## a-InGaZnO$_4$ cooled at a rate of 270 × 10¹² K/s, Ga atom (neighbours O at 1.83, 1.84, 1.85 and 1.87 Å; nearest metal Zn at 3.01 Å; 2.47 Å from the defect) at interstitial H (charge +1; as a hydroxyl; nearest metals Ga at 2.5 Å, In at 2.7 Å, Zn at 3.0 Å, In at 3.2 Å and Ga at 3.6 Å)
HSE06 on r2SCAN geometries results
remark: such values missed their lab check; a learned potential made the glass
⁷¹Ga NMR quadrupolar coupling parameter C_Q: -12.4 MHz
quadrupolar asymmetry: 0.44